DFT results

| compound | space group | case | method | result |
|---|---|---|---|---|
| L12-ordered Au$_{3}$Cu | - | ε$_{biax}$ = +1.5% in the (001) plane | PET-OMat-S (machine-learned potential) | strain energy per atom 1.355 meV atom⁻¹; average in-plane stress (tensile positive) 0.881 GPa |
| InGaO3 | R32 | -2.25% biaxial strain in the (10-10) plane | DFT (PBE) | static dielectric constant κ 15.0 |
| YSc$_{2}$In$_{2}$N$_{5}$ (yttrium scandium indium nitride) | #166 | ε$_{biax}$ = -1% in the (0001) plane | DFT (PBE) | lattice constant a 3.298 Å; lattice parameter c 40.04 Å; density 6.321 g/cm^3; mean nearest-neighbor separation 2.312 Å; distance from nitrogen to the closest atom in its first coordination shell 2.270 Å; longest N bond length in the first coordination shell 2.359 Å |
| TiNbO$_{4}$ (titanium niobium oxide) | #119 | - | TPSS | computed bandgap 0.00 eV |